crystal  system  functional  remark  result
c-boron nitride  silicon atom occupying a boron lattice site complexed with a nitrogen-site vacancy, charge -2, atom: B with 3 N at 1.57 to 1.62 Å and 1 Si at 1.94 Å, 1.9 Å from the defect  PBEsol ΔSCF on r²SCAN geometries  such values missed their lab check, which had only other elements  E$_{B}$(B 1s) − E$_{B}$(B 1s, perfect crystal) -3.57 eV
hexagonal gallium mononitride  boron atom occupying a gallium lattice site complexed with the gallium self-interstitial, charge +1, atom: B with 1 N at 1.27 Å and 4 Ga at 1.93 to 2.46 Å, part of the defect  r²SCAN ΔSCF  such values missed their lab check, which had only other elements  B 1s binding energy minus that of boron substituting for gallium in charge state 0 -1.10 eV; initial-state component of the B 1s XPS chemical shift, referenced to boron substituting for gallium in the 0 charge state -1.09 eV; final-state contribution to the B 1s core-level shift relative to B on the Ga site in charge state 0 -0.01 eV
β-trisilicon tetranitride  boron atom occupying a silicon lattice site complexed with an oxygen atom occupying a nitrogen lattice site, charge 0, on the N site with 3 Si at 1.73 Å, atom: B with 3 N at 1.47 to 1.51 Å, part of the defect  HSE06 ΔSCF on r²SCAN geometries  such values missed their lab check, which had only other elements  B 1s binding energy minus that of boron substituting for silicon in charge state -1 0.65 eV
InGaZnO$_{4}$ (amorphous, bare surface)  B atom (in a molecule with no bond to the surface; bonded to 4 H and B; one of 2 alike) of intact adsorbed B2H6, at a coverage of 0.86/nm²  HSE06 ΔSCF on r²SCAN+rVV10 geometries  not checked against measurements; one small patch, and a learned potential made the glass; at best metastable, as a reacted form is lower  ΔE$_{B}$(B 1s) relative to B coordinated by 4 H and one B in B$_{2}$H$_{6}$ gas -0.23 eV